Computed values

Compound; Space group; Case; Method; Result
LaZnSbO; P4/nmm, tetragonal; neutral point defect V(O), under oxygen-rich conditions; r²SCAN; formation energy 6.0 eV
AgMn(PO4)2; C2/m, monoclinic; (001) face, top layer half a plane of Ag, then O, from the bulk band edges; HSE; ionization potential 7.2 eV
MgMoN2; P63/mmc; Co on Mg's site, in the growth that favours it most; r²SCAN with HSE06 band edges; "formation energy with Fermi level at valence band top (charge 0) 1.13 eV; formation energy with Fermi level at valence band top (charge -1) 1.78 eV"
Y2ZnSe4 spinel; -; point defect Zn(Se); DD-RSH-CAM; "transition level above valence band (+2/+1) 1.37 eV; transition level below conduction band (+2/+1) 0.06 eV; transition level above valence band (+1/0) 1.42 eV; transition level below conduction band (+1/0) 0.01 eV"
Gd0.5La1.5O3; Ia-3, cubic; random solid solution; r²SCAN; "mean nearest neighbour distances (La–O) 2.44 Å; mean nearest neighbour distances (Gd–O) 2.35 Å"
Ba3Pd3In; Cmcm; (100) surface, ending in Ba3Pd3In over Ba3Pd3In; r²SCAN; tensile surface stress averaged over directions 0.8 N/m
rutile SnO2; P42/mnm; Al on Sn's site next to Nb on Sn's site; HSE; "binding energy (positive if they attract) (Al_Sn(0) + Nb_Sn(+1) → Al_Sn–Nb_Sn(+1)) 0.15 eV; binding energy (positive if they attract) (Al_Sn(-1) + Nb_Sn(+1) → Al_Sn–Nb_Sn(0)) 0.52 eV"
SnPO3F; P21/c; F on O's site, site 4e at 0.24 0.58 0.98; DD-RSH-CAM; "transition level above valence band (+1/-1) 3.84 eV; transition level below conduction band (+1/-1) 2.04 eV"
AgCuInGaTe4; I-4, tetragonal; (101) face, top layer Ag, then Te, from the bulk band edges; r²SCAN+rVV10; ionization potential 4.9 eV
SeOF; P1, triclinic; -; r²SCAN+rVV10; formation energy -1.0 eV/atom
Li4Ba; P6_3/mmc, hexagonal; (10-11) face, top layer Li, then Li and 2 Li; r²SCAN; work function 2.7 eV
Ba2Nb6O15(TeO3)2; C2/m, monoclinic; (20-1) face, top layer half a plane of O, then O, from the bulk band edges; r²SCAN; ionization potential 7.7 eV
α-BaZn2As2; Pnma; C on As's site, site 4c at 0.35 0.25 0.04; HSE; "transition level above valence band (0/-1) 0.00 eV; transition level below conduction band (0/-1) 0.78 eV"
NiPt; R-3m; (01-12) surface, ending in NiPt over NiPt; r²SCAN; surface energy 1.8 J/m2
ThSiSe; I4/mmm, tetragonal; (103) face, top layer half a plane of Si, then Se; r²SCAN; surface energy 1.2 J/m2
BaMn2As2 (barium manganese arsenide); I4/mmm, tetragonal; (101) face, top layer half a plane of Ba, then Mn; r²SCAN; surface energy 0.9 J/m2